First-principles data

1. Rh3Bi4 (space group C2/m, monoclinic), (001) surface plane: r²SCAN+rVV10 work function φ 4.27 eV
2. NiGe2O6 (space group P42/mnm): r²SCAN+rVV10 net magnetization 0.00 μ_B/atom
3. Bi2Ni9S8 (space group P4/mmm): DFT-r2SCAN net magnetization 0.00 μ_B/atom
4. Ba2MgAl5Si2 (space group P-4m2): DFT-r2SCAN shear modulus of elasticity 39 GPa, elastic modulus (E) 95 GPa
5. RbNaCaLu4O8 (space group P21/m, monoclinic): DFT-r2SCAN cell volume per atom 15.8 Å3/atom
6. MgMnGa2 (space group P4/mmm, tetragonal), (102) surface plane, slab: large: DFT-r2SCAN DFT-r2SCAN adsorption energy of atomic hydrogen -0.25 eV, DFT-r2SCAN adsorption energy of atomic nitrogen -0.12 eV, hydrogen adsorption energy minus nitrogen adsorption energy with the r2SCAN meta-GGA functional -0.12 eV
7. AcNi5 (space group P6/mmm, hexagonal), elements: metals: DFT-r2SCAN (remark: another defect is cheaper) ΔE for the lowest-energy site swap of two unlike atoms 4.88 eV
8. Zr2Si3 (space group Pmmn, orthorhombic): DFT-PBEsol cell volume per atom 16.8 Å3/atom
9. NaLi3Mo6Se8 (space group P1, triclinic): DFT-r2SCAN enthalpy of formation -0.89 eV per atom
10. Mg3Cu2 (space group P4132): DFT-r2SCAN cell volume per atom 16.5 Å3/atom
11. greenockite (CdS): HSE06+D3 theoretical bandgap 2.28 eV; vs experimental value: band gap 2.4 eV (greenockite)
12. BaPbZr2O6 (space group R3, rhombohedral): DFT-HSE06 theoretical bandgap 4.86 eV
13. Y2ZnSe4 (space group Fd-3m), (210) surface: r²SCAN+rVV10 γ_surf 0.77 J m⁻²
14. NiMnAl2O6 (space group R3), (0001) surface: r²SCAN+U γ_surf 1.65 J m⁻²
15. CsSc2AsSe2 (space group P63/mmc, hexagonal): r²SCAN+rVV10 mean surface energy of the equilibrium morphology 0.67 J m⁻², Wulff area fraction of the main facet family 34 %, degree of flatness of the equilibrium particle shape 1.13, degree of elongation of the equilibrium particle shape 1, Wulff shape sphericity Ψ 0.91, energy of formation of a 5 nm nanocrystal -1.627 eV per atom
16. inverse Heusler Fe2CoGe: DFT-r2SCAN shear modulus of elasticity 76 GPa, elastic modulus (E) 201 GPa